Simulation summary

Crystal; Symmetry; Method; Mean Bader charge (Fe) [e]; Mean Bader charge (Pt) [e]; Mean Bader charge (Cu) [e]
FePt2Cu; R-3m; DFT-r2SCAN; 0.64; -0.47; 0.29